Formula	Space group	System	lab value	Theory	Remark	Result
B2 NiAl	Pm-3m	(110) surface, 10.2 Å film	-	optB86b-vdW	-	DOS near E_F (about ±0.2 eV) 0.501 states/eV per atom
Br2CdCl2Mn	-	isolated sheet	-	GGA-PBEsol	doubtful	hole effective mass (harmonic mean over directions) 1.865 m0
cesium tin lead bromide Cs2SnPbBr6	P4/mmm	-	-	PET-OMat-S+D3(BJ) (machine-learned potential)	-	cell volume per atom 40.6 Å^3/atom
ε-Ti2N	P42/mnm	-	a = 4.94, c = 3.03 Å (ε, tetragonal), density = 4.91 g/cm³ (X-ray density)	GGA-PBE	-	a-axis length 4.955 Å; lattice parameter c 3.035 Å; D_calc 4.892 g/cm3; mean distance to the closest neighbouring atom 2.080 Å; min. internuclear distance 2.080 Å
LiTi2S4	Fd-3m	-	-	GGA-PBE	-	computed bandgap energy 0.00 eV
As5Ga6P	P3m1	Si-on-As substitution (site 1 of 5), with 5% silicon	-	GGA-PBEsol	doubtful: the moment doesn't fit the electron count, so bands are partly filled on this k-mesh	net μ_spin per cell 0.504 Bohr magnetons; maximum site-projected spin moment 0.039 Bohr magnetons
Ba-Au compound BaAu5	P6/mmm	-	-	r²SCAN	-	heat of formation -0.38 eV atom⁻¹
lithium magnesium zirconium oxide Li2MgZrO4	I-4m2	(100) surface, 10.5-Å-thick slab	-	MACE-MPA-0 (machine-learned potential)	-	specific surface energy 0.77 J m⁻²